Calculated properties

[DFT-HSE06] BaLa2Pt (space group R-3m, #166), (11-20)-oriented surface, slab thickness = 6.3 Å: vacuum work function = 2.65 eV
[r2SCAN+SOC] BaRhIrSn2 (space group P4/nmm, #129), (100)-oriented surface, slab thickness = 9.2 Å: vacuum work function = 3.59 eV
[optPBE-vdW] TiNbMo5 (space group Fmm2, #42), (100)-oriented surface, slab thickness = 7.9 Å: vacuum work function = 4.08 eV
[SOGGA] Ba3Cu2O5, (010) film, approximately 8 Å thick, indexed in the unit cell of the ordered structure: vacuum work function = 3.21 eV
[DFT-HSE06] Pd2Ga2Al (space group P-3m1, #164), (11-20)-oriented surface, slab thickness = 8.4 Å: vacuum work function = 4.69 eV
[DFT-r2SCAN] Ta2NbRu3 (space group P4/mmm, #123), (110)-oriented surface, slab thickness = 4.3 Å: vacuum work function = 4.44 eV
[HISS] hafnium mononitride (space group P6_3/mmc, #194), (10-10)-oriented surface, slab thickness = 13.5 Å: vacuum work function = 3.95 eV [lab value: HfN (Fm-3m): work function 3.7 eV]
[HSEsol] Fe3Pd5 (space group P4/mmm, #123), (110)-oriented surface, slab thickness = 5.7 Å (remark: doubtful): vacuum work function = 4.53 eV
[r2SCAN-L] HfNbS2Te2 (space group P2/m, #10), sheet, 2-layer-thick film: vacuum work function = 4.75 eV
[DFT-r2SCAN] La3IrPd2Sn3 (space group P-62m), (10-10) surface, 6.5 Å film: vacuum work function = 2.59 eV
[WC] AgIn5, (010) film, about 13 Å thick, with Pb for the outermost In: vacuum work function = 3.74 eV
[DFT-HSE06] YPd2Sb (space group P6_3/mmc, #194), (11-20)-oriented surface, slab thickness = 11.3 Å: vacuum work function = 4.05 eV
[DFT-PBEsol] PdIn4 (space group P4/nbm, #125), (101)-oriented surface, slab thickness = 4.3 Å: vacuum work function = 4.09 eV
[DFT-r2SCAN] AgAl6 (space group I4/mmm, #139), (101)-oriented surface, slab thickness = 8.6 Å: vacuum work function = 3.92 eV
[DFT-PBEsol] BaPtGa (space group P4/nmm), (100) surface, 4.6 Å film: vacuum work function = 2.60 eV
[DFT-PBEsol] PdNi4, (110) film, t_film ≈ 8 Å, surface ∥ parent {210}_cubic, outermost Ni → Pt: vacuum work function = 5.08 eV
[mBEEF] nickel monotelluride (space group R3m, #160), sheet, 1 ML (remark: doubtful): vacuum work function = 5.01 eV
[MVS] AuIn, (001) film, thickness ≈ 13 Å, Sn substituted for the outermost In: vacuum work function = 4.53 eV
[optB86b-vdW] IrPt2B2 (space group C2/m, #12), (100)-oriented surface, slab thickness = 12.1 Å: vacuum work function = 5.42 eV
[DFT-HSE06] CaAg2Ga (space group R-3m, #166), (11-20)-oriented surface, slab thickness = 11.3 Å: vacuum work function = 3.78 eV
[DFT-HSE06] ZrMoN (space group P4/nmm, #129), (100)-oriented surface, slab thickness = 6.4 Å: vacuum work function = 3.13 eV
[WC] TiFePt2 (space group I4/mmm, #139), (100)-oriented surface, slab thickness = 7.7 Å (remark: doubtful): vacuum work function = 4.29 eV
[GAM] VTaO4 (space group P2_1/c, #14), (010)-oriented surface, slab thickness = 9.4 Å: vacuum work function = 5.30 eV
[HISS] FeIrPt6 (space group I4/mmm), (100) surface, 7.7 Å film (remark: doubtful): vacuum work function = 5.31 eV